First-principles data

Mg(0001) deposited on rock salt-structured NaCl(110) was studied in r2SCAN+rVV10, where its interface distance d<sub>int</sub> equals 2.96 Å. Within r²SCAN, C_(Ge,Si) at the NiSi<sub>0.5</sub>Ge<sub>0.5</sub>(010)/Si<sub>0.5</sub>Ge<sub>0.5</sub>(001) interface (1.62 x 10^14 cm^-2) (remark: another sort of site lies lower; an idealized interface; this method failed its lab check) is found to have an impurity segregation energy (interface minus bulk Si<sub>0.5</sub>Ge<sub>0.5</sub>) of -0.82 eV, an impurity segregation energy (interface minus bulk NiSi<sub>0.5</sub>Ge<sub>0.5</sub>) of -1.64 eV, a dopant energy in bulk NiSi<sub>0.5</sub>Ge<sub>0.5</sub> relative to bulk Si<sub>0.5</sub>Ge<sub>0.5</sub> of 0.82 eV and a ΔSBH for electrons (doped − undoped) of -0.02 eV.